Calculated properties

Crystal & Case & Functional & Remark & QCC C_Q for Zn-67 [MHz] \\
\hline
amorphous InGaZnO4 generated with a cooling rate of 3 K/ps & Zn atom (bonded to 4 O at 1.90 to 2.13 Å), defect-free, melt-quenched sample 5 & HSE06 on r2SCAN geometries & such values missed their lab check; a learned potential made the glass & -31.7 \\